{"formula": "delta-gallium selenide", "case": "2D sheet, 4 ML", "xc": "revPBE+D3(BJ)", "hole effective mass m_h* harmonically averaged over directions [m0]": 3.008}
{"formula": "BaCaF2Cl2", "sg": "Imma", "xc": "PBE+D4", "remark": "doubtful", "hole effective mass m_h* harmonically averaged over directions [m0]": 1.590}
{"formula": "Ag4WO4", "sg": "I4/mmm", "xc": "DFT-PBE", "remark": "doubtful", "hole effective mass m_h* harmonically averaged over directions [m0]": 0.307}
{"formula": "Hf2SnS6", "sg": "C2/m", "xc": "optB88-vdW", "hole effective mass m_h* harmonically averaged over directions [m0]": 0.640, "Hill-averaged shear modulus G_H [GPa]": 22.83, "Hill-averaged Young's modulus [GPa]": 57.05, "ν_VRH": 0.249}
{"formula": "ZrSnN2Cl2", "sg": "C2/m", "xc": "LAK", "hole effective mass m_h* harmonically averaged over directions [m0]": 1.697}
{"formula": "BiSb3SeSTe4", "case": "sheet", "xc": "DFT-PBE", "hole effective mass m_h* harmonically averaged over directions [m0]": 0.556, "alloy formation energy referenced to the corresponding BiSb3Se2Te4 and BiSb3S2Te4 sheets [meV/atom]": 1.247}
{"formula": "indium monosulfide", "sg": "C2/m", "xc": "DFT (LDA)", "hole effective mass m_h* harmonically averaged over directions [m0]": 0.290}
{"formula": "zinc-blende AlP", "sg": "F-43m", "xc": "DFT-PBE", "hole effective mass m_h* harmonically averaged over directions [m0]": 0.348}
{"formula": "K6NbSbSe8", "sg": "R3", "xc": "DFT-PBE", "hole effective mass m_h* harmonically averaged over directions [m0]": 1.343}
{"formula": "zirconium tetrachloride", "sg": "P2/c", "xc": "DFT (r2SCAN)", "remark": "doubtful", "hole effective mass m_h* harmonically averaged over directions [m0]": 1.815}
{"formula": "ordered K0.4Na0.6Cl", "sg": "I4/mmm", "xc": "PBE+D3", "hole effective mass m_h* harmonically averaged over directions [m0]": 2.183}
{"formula": "WSSe", "sg": "P-3m1", "xc": "DFT (LDA)", "hole effective mass m_h* harmonically averaged over directions [m0]": 0.763}
{"formula": "ordered As2Se0.5S2.5", "sg": "Cm", "xc": "PBE+D3(BJ)", "remark": "doubtful", "hole effective mass m_h* harmonically averaged over directions [m0]": 0.399}
{"formula": "berlinite aluminium phosphate", "xc": "DFT-PBE", "remark": "doubtful", "hole effective mass m_h* harmonically averaged over directions [m0]": 3.970}
{"formula": "orthorhombic tin monoselenide", "sg": "Pnma", "case": "2D sheet, 4 ML", "xc": "LAK", "remark": "doubtful", "hole effective mass m_h* harmonically averaged over directions [m0]": 0.261}
{"formula": "Cs5RbO6", "sg": "Imm2", "xc": "PBE+D3(BJ)", "hole effective mass m_h* harmonically averaged over directions [m0]": 1.839, "highest Γ-point phonon frequency of the simulation cell [cm^-1]": 795.4, "excess enthalpy over a mechanical mixture of Immm CsO and Immm RbO [meV/atom]": 3.701}